Within DFT-HSE06, interstitial H near the interfaces of the HfO2/SiO2 stack on Si(110) (1.8 Å into the amorphous SiO2 from interface 1, the upper (110) face of Si against SiO2, bonded to 1 O at charge +1, bonded to 1 Hf + 1 Si at charge -1, Fermi level at the VBM of Si, against H2 molecules) (remark: one site in one model; its depth differs with its charge; not checked against measurements) is found to have a formation energy (charge -1) of 1.59 eV.